Calculated properties

With optB88-vdW, we obtain for MoSSe (P63mc) a C33 of 53.69 GPa and a C44 of 16.74 GPa. Calculations on CdI2-type hafnium(IV) sulfide with PBE+D3(BJ) yield a C33 of 46.21 GPa, a C44 of 12.78 GPa and an isotropic Poisson ratio (VRH) of 0.212. With DFT (PBE), we obtain for hexagonal lanthanum sesquioxide (No. 164) a C33 of 129.5 GPa and a C44 of 56.31 GPa. Calculations on SSe2Zn3 (No. 119) with DFT (PBEsol) yield a C33 of 94.20 GPa, a C44 of 40.78 GPa, an isotropic Poisson ratio (VRH) of 0.311, a longitudinal wave speed cL in a polycrystal of 4.673 km/s, a transverse sound velocity vt of the polycrystalline aggregate of 2.446 km/s and a θD^el of 293.9 K. With r2SCAN meta-GGA, we obtain for Pb2Se3Sn (No. 164) a C33 of 77.01 GPa, a C44 of 45.33 GPa, an isotropic Poisson ratio (VRH) of 0.254, a longitudinal wave speed cL in a polycrystal of 3.523 km/s, a transverse sound velocity vt of the polycrystalline aggregate of 2.023 km/s and a θD^el of 218.3 K. Calculations on HfSe4Sn (No. 164) with PBE+D3(BJ) yield a C33 of 38.32 GPa and a C44 of 10.33 GPa. Calculations on SiH (P-3m1) with rev-vdW-DF2 yield a C33 of 13.51 GPa, a C44 of 9.73 GPa and an isotropic Poisson ratio (VRH) of 0.186. With DFT (PBE), we obtain for WMo3N4 (P-6m2) a C33 of 733.0 GPa and a C44 of 216.8 GPa. With DFT (PBE), we obtain for Al2LaO6Y (No. 123) a C33 of 344.2 GPa and a C44 of 146.3 GPa. With DFT (PBE), we obtain for CdAs2O6 (cadmium metaarsenate) (No. 162) (using the MnAs2O6 cell parameters) a C33 of 203.5 GPa, a C44 of 56.40 GPa, an isotropic Poisson ratio (VRH) of 0.316, a longitudinal wave speed cL in a polycrystal of 6.730 km/s, a transverse sound velocity vt of the polycrystalline aggregate of 3.489 km/s and a θD^el of 524.8 K. Calculations on r-boron nitride with rev-vdW-DF2 yield a C33 of 36.26 GPa and a C44 of 6.38 GPa. With DFT (PBEsol), we obtain for ZrGeO4 (zirconium orthogermanate) (No. 119) a C33 of 259.3 GPa, a C44 of 38.71 GPa, an isotropic Poisson ratio (VRH) of 0.362, a longitudinal wave speed cL in a polycrystal of 7.068 km/s, a transverse sound velocity vt of the polycrystalline aggregate of 3.284 km/s and a θD^el of 475.0 K. Calculations on tetragonal thorium diarsenide with DFT (PBEsol) yield a C33 of 132.2 GPa, a C44 of 33.03 GPa, an isotropic Poisson ratio (VRH) of 0.303, a longitudinal wave speed cL in a polycrystal of 4.215 km/s, a transverse sound velocity vt of the polycrystalline aggregate of 2.239 km/s and a θD^el of 260.8 K. Calculations on InAl3O6 (R-3) (on the lattice of GaAl3O6) with r2SCAN meta-GGA yield a C33 of 416.4 GPa, a C44 of 100.4 GPa, an isotropic Poisson ratio (VRH) of 0.281, a longitudinal wave speed cL in a polycrystal of 9.305 km/s, a transverse sound velocity vt of the polycrystalline aggregate of 5.136 km/s and a θD^el of 811.5 K. With DFT (PBEsol), we obtain for BiO3Ru (No. 161) (pressurized to 5 GPa) a C33 of 274.3 GPa, a C44 of 94.61 GPa, an isotropic Poisson ratio (VRH) of 0.358, a longitudinal wave speed cL in a polycrystal of 5.465 km/s, a transverse sound velocity vt of the polycrystalline aggregate of 2.568 km/s and a θD^el of 381.4 K. Calculations on Li2F (P-3m1) with DFT (PBEsol) yield a C33 of 102.5 GPa, a C44 of 7.04 GPa and an isotropic Poisson ratio (VRH) of 0.260.